a-InGaZnO₄, O atom (bonded to 2 In and 1 Zn; 3.02 Å from the defect) at an O vacancy holding one H (charge -1; as H on metal; the missing O was bonded to 2 In and 2 Zn; nearest metals In at 2.0 Å, Zn at 2.0 Å, In at 2.5 Å, Zn at 2.8 Å and Ga at 3.6 Å)
functional: HSE06 on r2SCAN geometries
remark: such values missed their lab check; a learned potential made the glass; it may ionize in a larger cell; metals trap two of the electrons, and in HSE06 such forms are almost never as stable as charge +1
quadrupole coupling C_Q of ¹⁷O: 4.15 MHz